First-principles data

Q: What does r2SCAN+rVV10 give for the band of the bend of SiH bonded to Cl and two Si (the higher in wavenumber of 2 such; one mode per cell) at the reacting site before the step Cl* + H* → HCl(g) (with both atoms from the first of two neighbouring top atoms that aren't dimerised (SiH-Cl and SiH-H); each site atom also has an outer H) on (2×1) Si(001) with H termination everywhere else (slab model with a cell area of 2.4 nm²) (remark: not checked against measurements; this method's intensities are noisy on Si and Ge, and weak ones by twofold or more)?
A: The integrated IR absorption intensity per cell, polarised along the surface normal is 16 km/mol.

Task: estimate the DFT-PBEsol result for the band of the skeletal bend at N bonded to two C and Hf (mixed with the Hf-N stretch of N bonded to two C and Hf; rock of CH3 bonded to N; one mode per cell) at the reacting site after the step O-H* + HfCp(NMe2)3 → O-Hf(C5H5)(NMe2)2* + HNMe2 on Q³ α-cristobalite SiO2(101) surface (4.9 SiOH nm⁻²) (slab model with a cell area of 1.6 nm²) (remark: not checked against measurements; the product may have lower forms).
Answer: integrated IR absorption intensity per cell, polarised along the surface normal 0.3 km/mol

Q: What does DFT-PBEsol give for the band of the antisymmetric N-H stretch of weakly hydrogen-bonded NH2 bonded to Si (3 modes per cell) at the reacting site before the step N-H* + Hf(OMe)4 → N-Hf(OMe)3* + MeOH on β-Si3N4(0001) with 6.0 NH2/nm² and 6.0 NH/nm² (slab model with a cell area of 1.5 nm²) (remark: not checked against measurements)?
A: The integrated IR absorption intensity per cell, polarised along the surface normal is 23 km/mol.

Task: estimate the rev-vdW-DF2 result for the band of the bend of OH bonded to two Al (mixed with the Mo-O stretch of O bonded to Al and Mo; the 2nd highest in wavenumber of 5 such; one mode per cell) at the reacting site after the step O-H* + MoCl5 → O-MoCl4* + HCl on hydroxylated α-Al2O3(0001) surface with 15.3 bridging OH groups per nm² (slab model with a cell area of 1.4 nm²) (remark: not checked against measurements; the product may have lower forms).
Answer: integrated IR absorption intensity per cell, polarised along the surface normal 30 km/mol